{"formula": "wurtzite indium monoarsenide", "sg": "P63mc", "case": "+1.6% (10-10) biaxial strain", "xc": "HSE", "remark": "doubtful: the k-mesh, or the interpolation on it, may be too coarse", "energy relative to the unstrained cell [meV/atom]": 6.011, "mean in-plane stress, positive in tension [GPa]": 2.185}
{"formula": "monoclinic SbAlCl6", "sg": "C2/m", "case": "+1% (010) biaxial strain", "xc": "CHGNet 0.3.0+D3(BJ) (machine-learned potential)", "energy relative to the unstrained cell [meV/atom]": 0.270, "mean in-plane stress, positive in tension [GPa]": 0.155}
{"formula": "orthorhombic ordered In0.25Ga0.25Al0.5Sb", "sg": "P222", "case": "[010]–[100] shear strain: +1.12%", "xc": "PET-MAD-S 1.6 (machine-learned potential)", "energy relative to the unstrained cell [meV/atom]": 0.199, "shear stress [GPa]": 0.248}
{"formula": "tetragonal Fe3CoPd2Ni6", "sg": "P4mm", "case": "(110) in-plane biaxial strain of +1.5%, no out-of-plane cell relaxation", "xc": "PET-OMat-S (machine-learned potential)", "energy relative to the unstrained cell [meV/atom]": 6.594, "mean in-plane stress, positive in tension [GPa]": 5.857}
{"formula": "tetragonal NbVF6", "sg": "I4/mmm", "case": "-1% (110) biaxial strain", "xc": "MACE-MPA-0 (machine-learned potential)", "remark": "doubtful", "energy relative to the unstrained cell [meV/atom]": 2.557, "mean in-plane stress, positive in tension [GPa]": -2.502}
{"formula": "Co3Pd5", "sg": "P4/mmm", "case": "-1.5% biaxial strain in the (001) plane", "xc": "PET-OMat-S (machine-learned potential)", "energy relative to the unstrained cell [meV/atom]": 4.241, "mean in-plane stress, positive in tension [GPa]": -3.373}
{"formula": "monoclinic Mg2Ni2Si3", "sg": "C2/m", "case": "uniaxial strain ∥ [100]: +1%", "xc": "PET-OMAD-S (machine-learned potential)", "energy relative to the unstrained cell [meV/atom]": 0.726, "uniaxial stress, positive in tension [GPa]": 1.643}
{"formula": "monoclinic FeNi2Te4", "sg": "C2/m", "case": "+0.5% (100) biaxial strain", "xc": "PET-OMat-S (machine-learned potential)", "energy relative to the unstrained cell [meV/atom]": 0.443, "mean in-plane stress, positive in tension [GPa]": 0.686}
{"formula": "rhombohedral KAgCl3", "sg": "R-3c", "case": "+0.8% (0001) biaxial strain", "xc": "PET-OMat-S (machine-learned potential)", "energy relative to the unstrained cell [meV/atom]": 0.460, "mean in-plane stress, positive in tension [GPa]": 0.343}
{"formula": "triclinic scandium thiophosphate", "sg": "P-1", "case": "(001) in-plane biaxial strain of -2.25%, no out-of-plane cell relaxation", "xc": "rev-vdW-DF2", "energy relative to the unstrained cell [meV/atom]": 7.069, "mean in-plane stress, positive in tension [GPa]": -2.301}
{"formula": "stannite Cu2ZnSiTe4", "sg": "I-42m", "case": "-3% uniaxial strain along [110]", "xc": "r²SCAN", "energy relative to the unstrained cell [meV/atom]": 5.946, "uniaxial stress, positive in tension [GPa]": -2.377}
{"formula": "tetragonal SrCu2O2", "sg": "I41/amd", "case": "+1.5% (100) biaxial strain", "xc": "rigid-ion Morse (force field)", "energy relative to the unstrained cell [meV/atom]": 3.313, "mean in-plane stress, positive in tension [GPa]": 2.482}
{"formula": "tetragonal ordered Cd0.25Hg0.5Zn0.25Te", "sg": "I-4", "case": "+0.8% (001) biaxial strain", "xc": "Stillinger-Weber (force field)", "energy relative to the unstrained cell [meV/atom]": 0.730, "mean in-plane stress, positive in tension [GPa]": 0.451}
{"formula": "NiPtAg4Cu10", "sg": "Pm", "case": "+3% uniaxial strain along [001]", "xc": "EAM (force field)", "energy relative to the unstrained cell [meV/atom]": 5.560, "uniaxial stress, positive in tension [GPa]": 4.334}
{"formula": "USbAsO6", "case": "2D slab, +2% in-plane biaxial strain", "xc": "r²SCAN", "energy relative to the unstrained cell [meV/atom]": 4.467, "mean in-plane stress, positive in tension [N/m]": 1.139}
{"formula": "willemite-II trisilicon tetranitride", "sg": "I-43d", "case": "+1.5% (001) biaxial strain", "xc": "GGA-PBEsol", "energy relative to the unstrained cell [meV/atom]": 4.718, "mean in-plane stress, positive in tension [GPa]": 5.392}
{"formula": "orthorhombic Cu2SnTe3", "sg": "Cmc21", "case": "+2% (001) biaxial strain", "xc": "MACE-MPA-0 (machine-learned potential)", "energy relative to the unstrained cell [meV/atom]": 5.297, "mean in-plane stress, positive in tension [GPa]": 1.394}
{"formula": "CsGeO6Cl", "sg": "P312", "case": "+1.6% uniaxial strain along [11-20], other dimensions held", "xc": "MACE-MPA-0 (machine-learned potential)", "energy relative to the unstrained cell [meV/atom]": -5.776, "uniaxial stress, positive in tension [GPa]": -2.109}
{"formula": "rhombohedral GST-124", "sg": "R-3m", "case": "(0001) in-plane biaxial strain of +4.5%, no out-of-plane cell relaxation", "xc": "PET-OMat-S (machine-learned potential)", "energy relative to the unstrained cell [meV/atom]": 31.37, "mean in-plane stress, positive in tension [GPa]": 2.999}
{"formula": "orthorhombic Cs2PbTe2", "sg": "Ibam", "case": "+2.4% (001) biaxial strain", "xc": "PET-MAD-S 1.6 (machine-learned potential)", "energy relative to the unstrained cell [meV/atom]": 5.009, "mean in-plane stress, positive in tension [GPa]": 0.602}
{"formula": "ilmenite NiTiO3", "sg": "R-3", "case": "-1% uniaxial strain along [0001]", "xc": "MACE-MPA-0 (machine-learned potential)", "energy relative to the unstrained cell [meV/atom]": 0.665, "uniaxial stress, positive in tension [GPa]": -2.031}
{"formula": "AlB2-type NbB2", "sg": "P6/mmm", "case": "+4.5% shear strain between [11-20] and [0001]", "xc": "SevenNet-l3i5 (machine-learned potential)", "energy relative to the unstrained cell [meV/atom]": 9.436, "shear stress [GPa]": 7.180}
{"formula": "monoclinic Te2SeSO8", "sg": "Cm", "case": "uniaxial strain ∥ [100]: -2.4%", "xc": "MACE-MPA-0 (machine-learned potential)", "energy relative to the unstrained cell [meV/atom]": 2.174, "uniaxial stress, positive in tension [GPa]": -1.809}
{"formula": "tetragonal Ga5Al2Sb7", "sg": "I-4m2", "case": "uniaxial strain ∥ [001]: +2.4%", "xc": "GGA-PBEsol", "energy relative to the unstrained cell [meV/atom]": 2.906, "uniaxial stress, positive in tension [GPa]": 1.412}
{"formula": "orthorhombic MnFe8Pt2Pd", "sg": "Amm2", "case": "[001]–[010] shear strain: +6.75%", "xc": "MACE-MPA-0 (machine-learned potential)", "remark": "not the ground state", "energy relative to the unstrained cell [meV/atom]": 3.434, "shear stress [GPa]": 1.383}
{"formula": "orthorhombic LaY2O4", "sg": "Cmcm", "case": "-0.75% (001) biaxial strain", "xc": "HISS", "energy relative to the unstrained cell [meV/atom]": 1.569, "mean in-plane stress, positive in tension [GPa]": -2.215}
{"formula": "triclinic ordered Pd5Se0.5S3.5", "sg": "P1", "case": "uniaxial strain ∥ [010]: -1%", "xc": "PET-OMat-S (machine-learned potential)", "energy relative to the unstrained cell [meV/atom]": 0.431, "uniaxial stress, positive in tension [GPa]": -0.772}
{"formula": "CrB2", "sg": "R-3m", "case": "-1.2% biaxial strain in the (10-10) plane", "xc": "SevenNet-0 (machine-learned potential)", "energy relative to the unstrained cell [meV/atom]": 2.663, "mean in-plane stress, positive in tension [GPa]": -4.634}
{"formula": "CrB-type NbB", "sg": "Cmcm", "case": "+1% uniaxial strain along [100]", "xc": "PET-OMAD-S (machine-learned potential)", "energy relative to the unstrained cell [meV/atom]": 1.204, "uniaxial stress, positive in tension [GPa]": 3.476}
{"formula": "orthorhombic ordered In0.75Al0.25Sb0.25P0.5As0.25", "sg": "Ima2", "case": "+1% (001) biaxial strain", "xc": "GGA-PBEsol", "energy relative to the unstrained cell [meV/atom]": 1.296, "mean in-plane stress, positive in tension [GPa]": 0.777}
{"formula": "monoclinic ordered Mo0.5W2.5Ir2Ni", "sg": "Cm", "case": "-2.4% (001) biaxial strain", "xc": "PET-OMAD-S (machine-learned potential)", "energy relative to the unstrained cell [meV/atom]": 21.02, "mean in-plane stress, positive in tension [GPa]": -10.40}
{"formula": "Hg3MgS4", "sg": "Amm2", "case": "+1.2% shear strain between [001] and [010]", "xc": "r²SCAN", "energy relative to the unstrained cell [meV/atom]": 0.270, "shear stress [GPa]": 0.286}